Crystal	Space group	Functional	Remark	Result
KTi2Sb2H	P4/mmm, #123	r2SCAN+rVV10	-	magnetic moment 0.00 μB per atom
TiNbC2 (titanium niobium carbide)	P6_3/mmc, #194	r2SCAN meta-GGA	-	D_calc 6.40 g/cc; atomization energy per atom 7.36 eV atom⁻¹; Fermi-level density of states 0.485 per eV per atom
SrZn2O3 (strontium zinc oxide)	Cmc2_1, #36	r2SCAN meta-GGA	without LO-TO splitting	highest phonon wavenumber at q = 0 (without LO–TO splitting) 571 cm⁻¹
LiRh3	Imm2	r2SCAN meta-GGA	-	D_calc 9.91 g/cc; E_hull (compound itself excluded from the hull) -35 meV per atom; atomization energy per atom 4.61 eV atom⁻¹; Fermi-level density of states 0.80 per eV per atom